Within HSE06 fit to orders, Ba₃Mn₂As₂Te₂ (I4/mmm) (transition: Néel) is found to have a molecular-field Néel point (HSE06 fit to ordered spin states) of 1110 K, a Curie–Weiss temperature Θ_CW from a spin-model fit to HSE06 energies of magnetic orders of -1986 K, a magnon bandwidth from HSE06 energy mapping of 112 meV and a spin-wave velocity (HSE06, total-energy mapping) of 31.7 km s⁻¹.
Within r2SCAN, Cs2TeO3 (P-3m1) is found to have a B_0 of 21 GPa.
TiIrF₅ (P4/m) was studied in r²SCAN+U, where its density equals 4.42 g/cm3, its signed distance to the hull of all other phases (positive above) equals 107 meV atom⁻¹ and its N(E_F) equals 0.08 per eV per atom.
CuPdO₂ (Pmmm) was studied in r²SCAN+U, where its density equals 7.16 g/cm3, its signed distance to the hull of all other phases (positive above) equals 60 meV atom⁻¹ and its N(E_F) equals 0.14 per eV per atom.
AcMgAgSb₂ (P3m1) was studied in HSE06, where its calculated band gap equals 0.8 eV.
Bi2SbTe5 (R-3m) was studied in r²SCAN+rVV10, where its density equals 7.28 g/cm3, its signed distance to the hull of all other phases (positive above) equals 82 meV atom⁻¹, its cohesive energy of the solid equals 2.68 eV per atom and its N(E_F) equals 0.36 per eV per atom.
HfAl₄GeSb (Pm) was studied in r2SCAN, where its density equals 5.20 g/cm3, its signed distance to the hull of all other phases (positive above) equals 305 meV atom⁻¹, its cohesive energy of the solid equals 3.90 eV per atom and its N(E_F) equals 0.36 per eV per atom.
Within r2SCAN, Be₃N₂ (Pn3̄m) is found to have a net magnetic moment μ of 0.0 μB/atom.
Cu3SiO4 (I-42m) was studied in spin-polarised G0W0 from HSE06 (with r²SCAN+U's spin-orbit coupling added), where its conduction band edge spin splitting (HSE06+G0W0 with SOC) equals 0.00 eV, its HSE06+G0W0 band gap with spin-orbit coupling equals 1.40 eV and its offset of the lowest unoccupied d level above the conduction band edge from HSE06-based G₀W₀ including spin-orbit coupling equals 0.00 eV.
Within r2SCAN, Sr2MnN3 (Cmcm) (remark: not an altermagnet) is found to have a current spin polarization along the optimal direction of 0.00 %, a maximum altermagnetic spin splitting of 0.00 eV and an average altermagnetic (AM) splitting of opposite-spin bands of 0.000 eV.
Within r²SCAN+rVV10, GaMoSbSe₅ (P1) is found to have a net magnetic moment μ of 0.0 μB/atom.
CuMnTeO₅F (Pna2₁) was studied in HSE06, where its calculated minimum vertical gap between the valence and conduction bands equals 2.58 eV, its density equals 5.68 g/cm3 and its signed distance to the hull of all other phases (positive above) equals 7 meV atom⁻¹.
Within G0W0 with the Bethe-Salpeter equation (from r²SCAN), CaBe(CO₃)₂ (C2/c) is found to have a lowest zero-momentum exciton energy E_X (G0W0/BSE) of 6.12 eV and a calculated E_b of the optical-gap exciton of 2.98 eV.
Within r²SCAN+U, CaZn₃Fe₈O₁₆ (C2) is found to have a B_0 of 177 GPa.
Within r²SCAN+rVV10, Cu2CSe3 (C2) is found to have a net magnetic moment μ of 0.0 μB/atom.
Within r²SCAN+U, K₂Ba₂Cu₅Ti₅F₃₆ (P1̄) is found to have an average volume per atom of 17 Å³/atom.